Simulation summary

## reaction Ni(CO)4* → Ni(CO)3* + CO* on Ni-terminated δ-Ni2Si(100) (axes b < a < c) precovered with 4.8 I per nm², 1.05 nm² of surface per periodic cell
harmonic transition-state theory on r2SCAN+rVV10//rev-vdW-DF2 results
remark: the same calculation in rev-vdW-DF2 missed its lab check on clean surfaces' barriers; the layer rearranges into a higher form than its reference, and a lower one may exist; it may split as it lands; the saddle has no imaginary mode on a rigid slab; may be too fast, as any rise to the separated fragments isn't counted
lg(k_fwd/s⁻¹) at 200 °C: 12.1
lg(k_fwd/s⁻¹) at 300 °C: 12.2
lg(k_fwd/s⁻¹) at 400 °C: 12.2

## TiN (Fm-3m), Re on Ti's site, rich limits set by the pure elements or spontaneous vacancies, ignoring other compounds
optB86b-vdW on r2SCAN geometries results
remark: not checked against measurements
defect formation energy of dissolved Re, Ti-rich chemical potentials, bulk Re reference: 3.68 eV
defect formation energy of dissolved Re, N-rich chemical potentials, bulk Re reference: 1.17 eV

## rhombohedral LaAlO₃ (R-3c, no. 167), substitutional cobalt impurity at the aluminum site (Co_Al), overall spin moment 2 μB when the defect charge is 0, 3 μB when it is -1, metastable arrangement when it is 0
r2SCAN + one-dimensional multiphonon theory with HSE06 coupling results
remark: a lower electronic state was found; such values missed their lab check badly, and real capture can be far faster
direct nonradiative multiphonon electron capture cross section at room temperature, initial charge state 0: 2.3e-21 cm²

## InGaZnO₄ (P2/m, no. 10), nitrogen–nitrogen complex (N_O–N_O), Ga and Zn ordered in rows, charge -1, spin 1/2, on the O site with 2 Ga and 2 Zn at a mean 2.03 Å and the O site with 2 Ga and 2 Zn at a mean 2.03 Å, about C1 symmetry, nucleus: Zn with 1 N at 1.98 Å and 3 O at 1.98 to 2.01 Å, 1.98 Å from the atom with the most spin
PBEsol on HSE06 geometries results
⁶⁷Zn electric quadrupole coupling e²qQ/h: -12.9 MHz
integrated spin magnetization in the atom's Voronoi volume: 0.012 electrons

## (2×1)-reconstructed Ge(100) with one Cl on every dimer atom after Cl→F exchange of 4.7 per nm², simulation cell with a 1.28 nm² cross-section parallel to the surface
rev-vdW-DF2//r2SCAN+rVV10 results
remark: r2SCAN+rVV10 missed its lab check on level shifts
change in vacuum level on surface modification, aligned to the potential in the slab interior: 0.55 eV

## SiHCl₂ on iPr-amd-precovered Co/Si-terminated CoSi(100) (1.3 iPr-amd/nm²), 1.56 nm² cell, iPr-amd: N,N'-diisopropylacetamidinate
RPBE//rev-vdW-DF2 results
remark: the same calculation in rev-vdW-DF2 missed its lab check on clean surfaces; the clean surface's cell may differ in width
change in adsorption energy relative to the clean surface (positive = weaker binding): 0.16 eV

## NH₂/H-terminated AlN(10-10) (one NH₂ on each surface Al, one H on each surface N), band of the antisymmetric Si-C stretch of CH3 bonded to Si (mixed with the rock of CH3 bonded to Si; 2 modes per cell) at the reacting site after the step N-H* + SiMe3(NMe2) → N-SiMe3* + HNMe2, cell covering 0.9 square nanometres
r2SCAN+rVV10 results
remark: the product may have lower forms
harmonic vibrational frequency (intensity-weighted average): 679 cm-1

## a bilayer of SnSSe (S-Sn-Se from the bottom) on ZrSe2 midway between AbC AcB and AbC BaC stacking, sites lettered from the bottom, anions in capitals, strained to a common lattice
rev-vdW-DF2 results
remark: not checked against measurements; rough, as the gap is nearly or fully closed; sensitive to the choice of valence shells
total energy relative to the AbC AcB stacking: 21.72 meV per unit cell
vertical separation between the closest atomic planes of neighboring layers: 3.077 angstrom

## the gas-phase ion-pair formation e⁻ + BH2(NMe2) → BH2⁻ + NMe2⁺ (rearranged) + e⁻
ωB97M-V//ωB97X-D3(BJ) results
remark: not checked against measurements; a ground state's spin is unsure
thermodynamic threshold energy at 0 K: 11.18 eV

## SiH3(NMe2) adsorbed on fluorinated hexagonal La2O3(0001), with 15.0 F per nm², 0.83 intact molecules per nm²
r2SCAN+rVV10 results
remark: one of several forms of this termination; the surface is metastable, as it has a lower form
Bader charge on the adsorbate (net, positive for electron loss): 0.09 e
adsorption-induced change in vacuum level, ΔE_vac: -0.62 eV

## amorphous indium gallium zinc oxide with an atomic ratio of In:Ga:Zn = 10:1:1, O atom (bonded to 4 In at 2.09 to 2.25 Å), undefected host, quenched structure no. 5
r²SCAN results
remark: such values missed their lab check; a learned potential made the glass
¹⁷O QCC (C_Q): -2.13 MHz
quadrupolar asymmetry parameter ηQ: 0.64

## monoclinic ZrO₂ (P2₁/c, no. 14), niobium–silicon complex (Nb_Zr–Si_Zr), charge state -1, total spin 1, approximate point group C1
HSE results
total niobium spin population: 1.50 electrons
total oxygen spin population: 0.39 electrons
total silicon spin population: 0.01 electrons
total zirconium spin population: 0.11 electrons

## TaN(100) (cubic, clean, distorted), C atom (bonded to H, 2 C and Mg, and to Ta of the surface; C-C 1.57 to 1.63 Å, C-Mg 2.20 Å, C-surface Ta 2.38 Å; one of 2 alike) of intact adsorbed MgCp2, θ = 0.65 nm⁻²
r2SCAN ΔSCF on r2SCAN+rVV10 geometries results
remark: not checked against measurements; the thin slab distorts; the surface is metastable, as it has a lower form; partly dissociated, with a bond stretched by over 18%; the slab is probably too thin, so it may be 0.4 eV off
core-level C 1s binding-energy shift (relative to C bonded to H, 2 C and Mg in gaseous MgCp2, after adding the adsorbate-free surface's work function): -2.51 eV
initial-state part of the C 1s shift (relative to C bonded to H, 2 C and Mg in gaseous MgCp2, after adding the adsorbate-free surface's work function): 0.10 eV
final-state (screening) part of the C 1s shift (relative to C bonded to H, 2 C and Mg in gaseous MgCp2, after adding the adsorbate-free surface's work function): -2.61 eV

## the reaction H2* → 2 H* on Si-terminated NiSi2(111) precovered with 13.0 Ni per nm², 1.15 nm² cell
optB88-vdW//rev-vdW-DF2 results
remark: the same calculation in rev-vdW-DF2 missed its lab check on clean surfaces' barriers
activation barrier relative to the adsorbed reactant: 0.50 eV
Ea,rev (from separately adsorbed products): 0.13 eV
Ea,app (from the gas-phase reactant): 0.08 eV

## one O atom on free-standing monolayer h-BN with a six-atom hole (one ring), as landed
r2SCAN+rVV10 results
total magnetic moment μ_tot (spin contribution): 0.00 Bohr magnetons

## 4H-SiC, fluorine–scandium complex (F_C–Sc_Si), 4H polytype, charge +1, spin 1/2, on the hexagonal site of C and the quasi-cubic site of Si, about Cs symmetry, nucleus: F with 2 Si at 1.88 to 1.89 Å and 1 Sc at 2.12 Å, part of the defect, 2.66 Å from the atom with the most spin
HSE results
remark: in a test radical the isotropic part was over 25% off the all-electron value
principal value of A(¹⁹F) with the smallest magnitude: 737 MHz
¹⁹F hyperfine A-tensor eigenvalue with the second-largest absolute value: 741 MHz
principal value of A(¹⁹F) with the largest magnitude: 979 MHz
core-polarization contribution to the isotropic ¹⁹F hyperfine constant: -40.3 MHz

## rhombohedral Bi₂Te₃, substitutional tin impurity at the tellurium site (Sn_Te), Wyckoff position 6c, coordinated by 3 Bi and 2 Te at 3.36 Å on average
r2SCAN+rVV10 with HSE06 band edges results
remark: spin-orbit coupling matters here, and is left out; a charge may not be stable; this method missed its lab check
ε(0/1-) − Ev: 0.37 eV
Ec − ε(0/1-): 0.47 eV
ε(1-/2-) − Ev: 0.52 eV
Ec − ε(1-/2-): 0.33 eV

## amorphous indium gallium zinc oxide with an atomic ratio of In:Ga:Zn = 2:3:1, O atom (bonded to 1 In and 2 Ga; to 3 Ga without the defect; 1.45 Å from the defect) at an O vacancy (charge +2; the missing O was bonded to 1 In and 2 Ga; nearest metals In at 1.9 Å, Ga at 2.5 Å, Ga at 2.6 Å, Ga at 3.0 Å and Ga at 3.3 Å)
HSE06 on r2SCAN geometries results
remark: such values missed their lab check; a learned potential made the glass
¹⁷O QCC (C_Q): 5.21 MHz

## amorphous indium gallium zinc oxide with an atomic ratio of In:Ga:Zn = 1:2:1, In atom (with a share of the trapped electrons; neighbours O at 2.16, 2.28 and 2.52 Å; nearest metal Ga at 3.02 Å; 2.48 Å from the defect) at interstitial H (charge -1; as a hydroxyl; nearest metals In at 2.5 Å, Zn at 2.6 Å, In at 2.7 Å, In at 2.7 Å and Zn at 2.8 Å)
r²SCAN results
remark: not checked against measurements; a learned potential made the glass; it may ionize in a larger cell; metals trap two of the electrons, and in HSE06 such forms are almost never as stable as charge +1; includes a lasting rearrangement of the glass; without the cell's charged background, about 0.2 eV higher per unit of positive charge; with the core hole its sign may differ
In 1s binding energy shift without final-state effects, relative to the In average in the defect-free film: 0.20 eV
initial-state chemical shift of the In 1s XPS binding energy from the same atom's defect-free value: 0.13 eV

## hydroxylated monoclinic HfO2(001), with 7.6 bridging OH per nm², band of the bend of OH bonded to two Hf (mixed with the antisymmetric Hf-O stretch of O bonded to three Hf; the 4th highest in wavenumber of 4 such; one mode per cell) at the reacting site after the step O-H* + O-HfCl3* → (O)2HfCl2* + HCl (earlier: HfCl4 binds at O-H and loses Cl as HCl; one surface proton had also moved), 1.1 nm² cell
r2SCAN+rVV10 results
remark: not checked against measurements; the product may have lower forms
IIR per cell (E ⊥ surface): 20 km/mol

## Si, bismuth–carbon complex (Bi_Si–C_Si), charge 0, spin 1/2, about C3v symmetry, nucleus: Si with 4 Si at 2.35 to 2.36 Å, 8.14 Å from the atom with the most spin, mean of 3 alike
HSE results
remark: the isotropic part lacks core polarization
isotropic HFCC of ²⁹Si: -18.8 MHz
²⁹Si anisotropic hyperfine parameter b (with A∥ = a + 2b): -1.24 MHz

## otherwise H-passivated diamond(001)-2×1, reaction BH2* → BH* + H* (decomposition of an adsorbed fragment; the group's H moves to a surface C atom that is bonded to its site) at the two atoms of one dimer (C-BH2 and bare C), cell cross-section 1.01 nm² parallel to the surface
rev-vdW-DF2//r2SCAN+rVV10 results
remark: r2SCAN+rVV10 missed its lab check on barriers; other bonds change too; the surface rearranged as it relaxed
reverse activation barrier Ea(rev): 0.72 eV

## Al on a Ru site at the Σ7 (321)[-111] symmetric tilt grain boundary of CsCl-structured RuAl, in place of an ruthenium atom 1.2 Å from the boundary plane, one antisite atom per 1.00 nm²
r²SCAN results
remark: not checked against measurements
energy change on moving the solute from a substitutional site in bulk RuAl to the segregation site: -0.38 eV

## decomposition of Si₃H₈* into SiH₃SiHSiH₃* and H* over Si-terminated C54 TiSi₂(111) with CH₃CH(CH₃)O preadsorbed at 4.4 × 10¹⁴ cm⁻², 1.36 nm² of surface per periodic cell
rev-vdW-DF2 results
remark: this method missed its lab check on clean surfaces' barriers; the layer has a lower arrangement that the search missed; the surface itself rearranges; counts from the reactant's rearranged layer; the top may be too high, as its layer is in a higher form than the reactant's; the search may have missed a lower arrangement of the layer; it binds differently on the clean surface; the clean surface's value is doubtful
ΔETS relative to the clean surface (gas-phase reference for both): 2.41 eV